Within rev-vdW-DF2, C2H2 on Si-terminated Mo3Si(110) with 17.7 preadsorbed Si atoms per nm² (surface cell area 1.35 nm²) (remark: the search may have missed a lower arrangement of the layer) is found to have a q_Bader(ads) of -1.36 e, a change in surface work function after adsorption of -0.19 eV and a highest harmonic vibrational frequency of the adsorbate of 3018 cm-1.
Within r²SCAN+rVV10//rev-vdW-DF2, the reaction Ir(hfac)* → Ir(CF3C(O)CC(CF3)O)* + H* on Ir(100) (hfac: hexafluoroacetylacetonate) (remark: this method puts whole depositions too far uphill) is found to have a ΔE_rxn (species adsorbed separately) of -0.35 eV.
the reaction Rh(hfac)(CO)2(g) + 3 O3(g) + 9/2 H2(g) → Rh(s) + CF3CHO(g) + CO2(g) + 3 CO(g) + 3 O2(g) + CH4(g) + H2O(g) + 3 HF(g) (hfac: hexafluoroacetylacetonate) was studied in ωB97M-V with measured sublimation enthalpies (remark: this method missed its lab check), where its reaction enthalpy at 298 K equals -13.71 eV.
An ordered monolayer of the phosphonic acid C8H19O3P (R-PO(OH)2 → RPO3H* + ½ H2, R = octyl) on bare ZrN(100) (4.77 molecules per nm², 1 per cell) was studied in r²SCAN+rVV10 on rev-vdW-DF2 geometries (remark: this kind of calculation missed its lab check; such changes were mostly too negative), where its work function shift ΔΦ on coating equals 0.34 eV.
Within rev-vdW-DF2 on r²SCAN+rVV10 geometries, one H2O molecule in amorphous phase of TiSi2O6 (at one cell's bottleneck, in a ring of 3 Ti, 6 Si and 9 O atoms, centred 2.05 Å from the nearest atom of the undisturbed glass, closest contact H to O 1.85 Å) (remark: not checked against measurements; a learned potential made the glass; bonds of the glass change; a lower path may be missing) is found to have a permeation barrier (highest point on the lowest-barrier path through the glass, relative to the free gas) of 0.36 eV and a migration barrier from the lowest-energy site to the highest saddle point on the most favorable path through the glass of 1.74 eV.
An osmium dopant on a silicon site (Os_Si) in 4H-silicon carbide (4H polytype, charge -1, spin 1/2, on the hexagonal site of Si, about Cs symmetry, nucleus: Si with 4 C at 1.88 to 1.90 Å, 3.09 Å from the atom with the most spin, mean of 2 alike) was studied in r²SCAN on HSE06 geometries, where its net unpaired spin inside the atomic Voronoi polyhedron equals 0.011 electrons.
Within r²SCAN ΔSCF on r²SCAN+rVV10 geometries, a surface Zn atom (bonded to 4 O; 1.3 Å below the adsorbate-free surface's top heavy atom) beside the adsorbed product of the step O-Sn(OMe)3* + H2O → O-Sn(OH)(OMe)2* + MeOH (earlier: Sn(OMe)4 monomer binds at O-H and loses OMe as MeOH) on hydroxylated (0001) surface of wurtzite ZnO with 5.6 bridging OH groups per nm² (coverage 0.92 × 10¹⁴ cm⁻²) (remark: its lab check passed, but had no case like this; the slab has an unscreened polarization field; the slab's own field lowers the top's lines by roughly 0.2 eV against the substrate's; the product may have lower forms) is found to have a Zn 2p3/2 core-level shift with respect to the substrate line of 0.69 eV and an initial-state Zn 2p3/2 chemical shift referenced to the substrate signal of 0.52 eV.
Within r²SCAN+rVV10, perovskite CaTiO3 with 1 Bi and 1 Li both substituting for Ca per 8 formula units (lowest in energy of the configurations tested, no applied stress, space group Pm, referred to pseudocubic axes a ≤ b ≤ c) (remark: not checked against measurements; the perovskite cell's tilts and polarity may come from its cation order) is found to have an average inter-octahedral bond angle at the shared anions of 152.8 degrees and a maximum deviation of the cell angles from 90° of 1.3 degrees.